Computed values

compound, space group, system, method, remark, ⁹¹Zr isotropic hyperfine coupling constant [MHz]
monoclinic ZrO2, P21/c, "vacancy of Zr, charge -1, spin 1/2, about C1 symmetry, nucleus: Zr with 7 O at 2.03 to 2.29 Å, 3.13 Å from the atom with the most spin", PBEsol on HSE06 geometries, the state is in doubt; the isotropic part is numerically unsure by about 3 MHz; the isotropic part lacks core polarization, 4.04